{"compound": "PdPt3Se8", "space_group": "#148", "method": "SCAN", "theoretical band gap [eV]": 0.00}
{"compound": "NaAcPb2Se2S2", "space_group": "#44", "method": "HSE06 hybrid DFT", "theoretical band gap [eV]": 1.57}